First-principles data

- TiWTc(010) surface (space group Cmcm): r²SCAN surface energy 2.9 J/m²
- gurimite (Ba₃V₂O₈): r²SCANh net moment 0.0 μB per atom
- Ga₂SiTe (space group I4̄2d): Boltzmann equation in r²SCAN share of the lattice thermal conductivity that is tunnelling between modes at 300 K by the Boltzmann equation in r2SCAN 0.86 %, ratio of the best direction's lattice thermal conductivity to the worst's at 300 K by the Boltzmann equation in r2SCAN 1.12, lattice thermal conductivity in its worst direction at 300 K by the Boltzmann equation in r2SCAN 10.89 W/(m K), mean width of the phonons, as a share of their frequency, at 300 K by the Boltzmann equation in r2SCAN 0.58 %, mean lattice thermal conductivity at 300 K by the Boltzmann equation in r2SCAN 11.78 W/(m K)
- Cs₂SiSe₃ (space group C2/m): r²SCAN+rVV10 lattice thermal conductivity along a at 300 K by the Boltzmann equation in r2SCAN 0.33 W/(m K), lattice thermal conductivity along b at 300 K by the Boltzmann equation in r2SCAN 0.66 W/(m K), lattice thermal conductivity along c at 300 K by the Boltzmann equation in r2SCAN 0.33 W/(m K), free path beyond which half of the heat is carried at 300 K by the Boltzmann equation in r2SCAN 5.5 nm, mean lattice thermal conductivity with one isotope of each element at 300 K by the Boltzmann equation in r2SCAN 0.47 W/(m K), share of the heat-carrying phonons' scattering that is by four-phonon collisions at 300 K by the Boltzmann equation in r2SCAN 27.2 %
- CuGa₃ (space group Immm): r²SCAN phonon-limited resistivity at 300 K along the best direction in r2SCAN 10.51 μΩ cm
- Tb₃Sb₅O₁₂ (space group I4̄3m): r²SCAN bulk modulus 72 GPa
- TiGaAl₂(212) surface (space group P4/mmm): r²SCAN work function 4.2 eV
- Ag3Bi4O12 (space group Im-3), (503) surface: r²SCAN+rVV10 surface energy 1.1 J/m²